Calculated properties

| Compound | System | Functional | Hole mass (harmonic mean over directions) [m_e] | Energy relative to the unstrained cell [meV/atom] | Uniaxial stress, positive in tension [GPa] |
|---|---|---|---|---|---|
| trirutile MgTa2O6 | uniaxial strain ε = -1.5% along [110] | r2SCAN+SOC | 1.888 | 3.085 | -5.846 |